At the r2SCAN meta-GGA level, an extra O atom in amorphous W36Si14N50 (in one cell, at the most stable site, with nearby atoms Si 1.66, W 2.16, W 2.60, W 2.61 Å away, without zero-point energy) (remark: not checked against measurements; a learned potential made the glass) shows a solution energy E_sol at the lowest-energy site (per atom, referenced to triplet O₂ gas) of -4.02 eV.
At the r2SCAN meta-GGA level, an extra B atom in amorphous MoN (in one cell, at the most stable site, with nearby atoms N 1.42, N 1.44, N 1.48, Mo 2.41, Mo 2.55, Mo 2.66 Å away, without zero-point energy) (remark: not checked against measurements; a learned potential made the glass) shows a solution energy at the most stable site (per atom, from α-rhombohedral B) of -0.91 eV.
According to RPBE on rescaled r2SCAN geometries, an additional H atom in a-Ta₂N (most favorable site in a single supercell, 1.96, 1.97 and 2.02 Å from nearby Ta atoms, zero-point energy not included) (remark: not checked against measurements; a learned potential made the glass) has an incorporation energy per atom at the most stable site (H₂ gas reference) of -0.28 eV.
At the RPBE on rescaled r2SCAN geometries level, an extra O atom in amorphous Ru50Ta50 (in one cell, at the most stable site, with nearby atoms Ta 2.10, Ta 2.11, Ta 2.11, Ta 2.12, Ru 2.39 Å away, without zero-point energy) (remark: not checked against measurements; a learned potential made the glass) shows a solution energy E_sol at the lowest-energy site (per atom, referenced to triplet O₂ gas) of -2.68 eV.
According to r2SCAN meta-GGA, an extra Cl atom in amorphous TaN (in one cell, at the most stable site, with nearby atoms Ta 2.48, Ta 2.49, Ta 2.50, N 2.71, N 2.79, N 2.81, Ta 3.02 Å away, without zero-point energy) (remark: not checked against measurements; a most stable site has a host atom moved to another place, and a lower one may have been missed; a learned potential made the glass) has an incorporation energy per atom at the most stable site (Cl₂ gas reference) of -0.81 eV.
At the PBEsol on rescaled r2SCAN geometries level, an additional H atom in a-Ru₅₀Ta₅₀ (mean of the supercells, without zero-point correction) (remark: the same calculation in r2SCAN missed its lab check on diffusion barriers; a learned potential made the glass) shows an incorporation energy per atom at the most stable site (H₂ gas reference) of -0.46 eV.
According to PBEsol on rescaled r2SCAN geometries, an extra C atom in amorphous Ti42Si8N50 (in one cell, at the most stable site, with nearby atoms Si 1.84, Si 1.91, Ti 2.16, Ti 2.28, Ti 2.31, Ti 2.39 Å away, without zero-point energy) (remark: not checked against measurements; a learned potential made the glass) has a solution energy at the most stable site (per atom, from diamond) of -1.11 eV.
At the PBEsol on rescaled r2SCAN geometries level, an extra N atom in amorphous Ta36Si14N50 (in one cell, at the most stable site, with nearby atoms Si 1.76, Ta 2.03, Ta 2.10, Ta 2.25 Å away, without zero-point energy) (remark: not checked against measurements; the glass itself settled at a site, which makes this unsure; a learned potential made the glass) shows an incorporation energy per atom at the most stable site (N₂ gas reference) of -1.68 eV.
At the RPBE on rescaled r2SCAN geometries level, an additional O atom in a-Ir₄₅Ta₅₅ (mean of the supercells, without zero-point correction) (remark: not checked against measurements; a site's energy may be too low, if the glass itself settled; a learned potential made the glass) shows a solution energy E_sol at the lowest-energy site (per atom, referenced to triplet O₂ gas) of -3.02 eV.
At the RPBE on rescaled r2SCAN geometries level, an additional O atom in a-Ti₃₇Al₂₇C₃₆ (in one cell, at the most stable site, with nearby atoms Al 1.78, Al 1.79, Ti 1.99 Å away, without zero-point energy) (remark: not checked against measurements; a learned potential made the glass) shows a solution energy E_sol at the lowest-energy site (per atom, referenced to triplet O₂ gas) of -3.75 eV.
At the r2SCAN meta-GGA level, an additional Cl atom in a-MoN (in one cell, at the most stable site, with nearby atoms Mo 2.45, Mo 2.46, Mo 2.52, Mo 2.63, N 2.67, N 2.67 Å away, without zero-point energy) (remark: not checked against measurements; a most stable site has a host atom moved to another place, and a lower one may have been missed; a learned potential made the glass) shows an incorporation energy per atom at the most stable site (Cl₂ gas reference) of -0.39 eV.
According to r2SCAN meta-GGA, an additional C atom in a-W₂N (in one cell, at the most stable site, with nearby atoms W 2.04, W 2.10, W 2.21, W 2.30, W 2.30, W 2.37 Å away, without zero-point energy) (remark: not checked against measurements; the glass itself settled at a site, which makes this unsure; a learned potential made the glass) has a solution energy at the most stable site (per atom, from diamond) of -0.62 eV.
According to RPBE on rescaled r2SCAN geometries, an extra H atom in amorphous Pd78Cu6Si16 (in one cell, at the most stable site, with nearby atoms Pd 1.81, Pd 1.83, Pd 1.86, Pd 2.23 Å away, without zero-point energy) (remark: the same calculation in r2SCAN missed its lab check on diffusion barriers; a lowest site has an imaginary mode, so a lower one may exist; a learned potential made the glass) has an incorporation energy per atom at the most stable site (H₂ gas reference) of 0.03 eV.
At the r2SCAN meta-GGA level, an additional F atom in a-Ti₃₅Al₁₅N₅₀ (mean of the supercells, without zero-point correction) (remark: not checked against measurements; a most stable site has a host atom moved to another place, and a lower one may have been missed; a learned potential made the glass) shows an incorporation energy per atom at the most stable site (F₂ gas reference) of -5.09 eV.
According to r2SCAN meta-GGA, an additional O atom in a-Ta₂N (one simulation cell, energetically preferred site, four Ta atoms at 2.07, 2.13, 2.27 and 2.30 Å, ZPE neglected) (remark: not checked against measurements; the glass itself settled at a site, which makes this unsure; a most stable site has a host atom moved to another place, and a lower one may have been missed; a learned potential made the glass) has a solution energy E_sol at the lowest-energy site (per atom, referenced to triplet O₂ gas) of -4.37 eV.
At the RPBE on rescaled r2SCAN geometries level, an additional C atom in a-Ta₂N (mean of the supercells, without zero-point correction) (remark: not checked against measurements; a learned potential made the glass) shows a solution energy at the most stable site (per atom, from diamond) of -1.18 eV.
At the r2SCAN meta-GGA level, an additional N atom in a-Ta₂N (in one cell, at the most stable site, with nearby atoms Ta 2.14, Ta 2.14, Ta 2.15, Ta 2.19, Ta 2.20, Ta 2.48 Å away, without zero-point energy) (remark: not checked against measurements; a learned potential made the glass) shows an incorporation energy per atom at the most stable site (N₂ gas reference) of -2.36 eV.
At the PBEsol on rescaled r2SCAN geometries level, an additional F atom in a-WN (in one cell, at the most stable site, with nearby atoms W 2.15, W 2.15, W 2.26, N 2.39, N 2.41, N 2.41 Å away, without zero-point energy) (remark: not checked against measurements; a learned potential made the glass) shows an incorporation energy per atom at the most stable site (F₂ gas reference) of -2.44 eV.
At the r2SCAN meta-GGA level, an additional H atom in a-Ti₃₅Al₁₅N₅₀ (in one cell, at the most stable site, with nearby atoms Al 1.72, Al 1.87, Ti 2.24 Å away, without zero-point energy) (remark: not checked against measurements; a learned potential made the glass) shows an incorporation energy per atom at the most stable site (H₂ gas reference) of -0.82 eV.
At the r2SCAN meta-GGA level, an additional O atom in a-W₂C (in one cell, at the most stable site, with nearby atoms W 2.07, W 2.08, W 2.12, W 2.14, W 2.19 Å away, without zero-point energy) (remark: not checked against measurements; a learned potential made the glass) shows a solution energy E_sol at the lowest-energy site (per atom, referenced to triplet O₂ gas) of -2.16 eV.
At the r2SCAN meta-GGA level, an additional O atom in a-W₄N (one simulation cell, energetically preferred site, four W atoms at 2.08, 2.09, 2.14 and 2.14 Å, ZPE neglected) (remark: not checked against measurements; the glass itself settled at a site, which makes this unsure; a most stable site has a host atom moved to another place, and a lower one may have been missed; a learned potential made the glass) shows a solution energy E_sol at the lowest-energy site (per atom, referenced to triplet O₂ gas) of -3.06 eV.
At the RPBE on rescaled r2SCAN geometries level, an additional F atom in a-Ru₅₀Ta₅₀ (mean of the supercells, without zero-point correction) (remark: not checked against measurements; a learned potential made the glass) shows an incorporation energy per atom at the most stable site (F₂ gas reference) of -1.53 eV.
At the r2SCAN meta-GGA level, an additional O atom in a-WN (one simulation cell, energetically preferred site, four W atoms at 1.99, 2.11, 2.17 and 2.18 Å, ZPE neglected) (remark: not checked against measurements; a learned potential made the glass) shows a solution energy E_sol at the lowest-energy site (per atom, referenced to triplet O₂ gas) of -2.34 eV.
At the RPBE on rescaled r2SCAN geometries level, an additional O atom in a-MoN (in one cell, at the most stable site, with nearby atoms Mo 2.10, Mo 2.12, Mo 2.21, Mo 2.25, Mo 2.37 Å away, without zero-point energy) (remark: not checked against measurements; a most stable site has a host atom moved to another place, and a lower one may have been missed; a learned potential made the glass) shows a solution energy E_sol at the lowest-energy site (per atom, referenced to triplet O₂ gas) of -2.33 eV.
At the PBEsol on rescaled r2SCAN geometries level, an additional O atom in a-Ta₅₀Si₂₀N₃₀ (one simulation cell, energetically preferred site, four Ta atoms at 1.98, 2.08, 2.18 and 2.33 Å, ZPE neglected) (remark: not checked against measurements; the glass itself settled at a site, which makes this unsure; a learned potential made the glass) shows a solution energy E_sol at the lowest-energy site (per atom, referenced to triplet O₂ gas) of -3.42 eV.
According to r2SCAN meta-GGA, an additional H atom in a-Ti₆₀Ni₄₀ (one simulation cell, energetically preferred site, four Ti atoms at 1.85, 1.87, 1.89 and 1.89 Å, ZPE neglected) (remark: this method missed its lab check on diffusion barriers; a learned potential made the glass) has an incorporation energy per atom at the most stable site (H₂ gas reference) of -0.78 eV.
According to RPBE on rescaled r2SCAN geometries, an extra H atom in amorphous Ta4N5 (in one cell, at the most stable site, with nearby atoms Ta 2.01, Ta 2.24, Ta 2.31 Å away, without zero-point energy) (remark: not checked against measurements; a learned potential made the glass) has an incorporation energy per atom at the most stable site (H₂ gas reference) of 0.02 eV.
At the r2SCAN meta-GGA level, an additional F atom in a-Ta₂N (mean of the supercells, without zero-point correction) (remark: not checked against measurements; a cell of the glass isn't fully settled; a most stable site has a host atom moved to another place, and a lower one may have been missed; a learned potential made the glass) shows an incorporation energy per atom at the most stable site (F₂ gas reference) of -3.95 eV.